Computed values

trigonal barium aluminosilicate (space group P-3), (10-11) slab, AlO termination above O, from the bulk band edges; r2SCAN; electron affinity (EA) 2.25 eV